First-principles data

a free-standing (011) film of 8 cation layers cut from polar orthorhombic (Pca21) HfO2, polar axis c, with 4 H2O taken up on each face and 1 × (H⁺ taken off on the positive face and H⁺ added on the negative face) per 37 Å² cell by r²SCAN+rVV10 (remark: not checked against measurements) -> CN_eff (cation layer 1 from the polarization's positive face) 6.4, CN_eff (cation layer 2 from the polarization's positive face) 6.9, CN_eff (cation layer 3 from the polarization's positive face) 6.8, CN_eff (cation layer 4 from the polarization's positive face) 6.8, CN_eff (cation layer 5 from the polarization's positive face) 6.8, CN_eff (cation layer 6 from the polarization's positive face) 6.8
free-standing (111) slab of polar orthorhombic (Pca21) ZrO2 with 2 cation layers, polar axis c, 1×2 cell, with 1 × (O²⁻ added on the positive face and O²⁻ taken off on the negative face) per 92 Å² cell, faces named by its polarization as cut by r²SCAN+rVV10 (remark: not checked against measurements; the film left that phase as it relaxed, and what it became depends on the search) -> CN_eff (cation layer 1 from the polarization's positive face) 5.6, CN_eff (cation layer 2 from the polarization's positive face) 5.6
free-standing (110) slab of monoclinic (P21/c) Hf0.5Zr0.5O2 with 3 cation layers, Hf and Zr in alternate planes, bare by r²SCAN+rVV10 (remark: not checked against measurements; it may have no barrier to the lower form; only metastable) -> effective co-ordination number of cation layer 1, counting inwards from the face whose vacuum level is higher 5.3, effective co-ordination number of cation layer 2, counting inwards from the face whose vacuum level is higher 6.4, effective co-ordination number of cation layer 3, counting inwards from the face whose vacuum level is higher 4.5